{"formula": "tetragonal Ga₂Mg₆Sr", "sg": "P4/mmm, no. 123", "case": "neutral v(Sr) center, 36-atom cell", "xc": "r2SCAN meta-GGA", "mean outward NN displacement Δr around the defect [Å]": -0.028, "maximum atomic displacement in the host lattice [Å]": 0.085}
{"formula": "monoclinic CuMnSe₃Sr", "sg": "P2₁/m, no. 11", "case": "neutral Mn(Cu) center, 24-atom cell", "xc": "r2SCAN meta-GGA", "mean outward NN displacement Δr around the defect [Å]": 0.035, "maximum atomic displacement in the host lattice [Å]": 0.099}
{"formula": "SiGe", "sg": "P1", "case": "neutral Si vacancy (site 4 of 7), 28-atom cell", "xc": "r2SCAN meta-GGA", "mean outward NN displacement Δr around the defect [Å]": -0.174, "maximum atomic displacement in the host lattice [Å]": 0.260}
{"formula": "orthorhombic Al₄As₂PSb", "sg": "Amm2, no. 38", "case": "neutral Al(As) center, 32-atom cell", "xc": "r2SCAN meta-GGA", "mean outward NN displacement Δr around the defect [Å]": -0.004, "maximum atomic displacement in the host lattice [Å]": 0.332}